{"compound": "orthorhombic La2NiAg3", "space_group": "Pmm2, no. 25", "method": "r²SCAN", "electric field gradient (EFG) V_zz at nickel nuclei [×10²¹ V/m²]": -5.54, "electric field gradient asymmetry η at the nickel nucleus": 0.78, "Ni quadrupolar coupling magnitude [MHz]": 21.7, "highest pure quadrupole resonance frequency of nickel [MHz]": 11.9}
{"compound": "rhombohedral KIO3", "space_group": "R3m, no. 160", "method": "HSE", "calculated bandgap energy [eV]": 3.63, "experiment": "KIO3 (P1): optical gap 4.02 eV (single crystal, 298 K, optical absorption edge)"}